First-principles data

amorphous InGaZnO4 (cooled at 270 K/ps), O atom (bonded to 2 In and 1 Ga; 1.64 Å from the defect) at interstitial H (charge -1; as a hydroxyl; nearest metals Ga at 2.5 Å, Ga at 2.6 Å, Zn at 2.6 Å, In at 2.7 Å and Ga at 2.8 Å); r²SCAN (remark: such values missed their lab check; a learned potential made the glass; it may ionize in a larger cell; metals trap two of the electrons, and in HSE06 such forms are almost never as stable as charge +1; includes a lasting rearrangement of the glass); ¹⁷O QCC (C_Q) -3.45 MHz; asymmetry parameter η of the electric field gradient tensor 0.72